Computed values

Compound	Space group	Case	Theory	Remark	γ_surf [J m-2]
CoNiGe₂	Pmc2₁	(010)-oriented surface, slab thickness = 6.0 Å	PBE	-	1.8
HfWCo	Fmmm	(110) surface, 8.5 Å film	MACE-MPA-0 (machine-learned potential)	-	2.2
Mg₄ZnO₅	I4/m	(110)-oriented surface, slab thickness = 4.7 Å	SevenNet-l3i5 (machine-learned potential)	-	1.6
TiPdSi2	Pmn21	(010) surface, 11.4 Å film	PBEsol	-	1.1
PbSnSSe	P3m1	(112̄0)-oriented surface, slab thickness = 4.1 Å	PBEsol	-	0.2
NiCu2Al	R-3m	(11-20) surface, 7.8 Å film	PBEsol	-	1.6
MnAl12	Im-3	(001) surface, 3.7 Å film	r2SCAN	-	1.1
pyrite FeSe₂	-	(001)-oriented surface, slab thickness = 11.4 Å	PET-OMat-S (machine-learned potential)	-	0.8
Co2NiSi6	I4/mmm	(100) surface, 5.7 Å film	PBEsol	doubtful: it includes the strain energy of another functional's geometry	1.9
InN	-	(112̄0)-oriented surface, slab thickness = 7.2 Å	r2SCAN	-	1.5
rocksalt LuBi	-	(001)-oriented surface, slab thickness = 15.3 Å	PBEsol	-	0.6
GaAlNP	P3m1	(112̄0)-oriented surface, slab thickness = 3.5 Å	PET-OMat-S (machine-learned potential)	-	0.3